First-principles data

* gaseous RuCl2(CO)3, name: tricarbonyldichlororuthenium: ωB97X-D3(BJ) θ_max(C–Ru–Cl) 170 °, Cl–Ru–Cl angle 90 °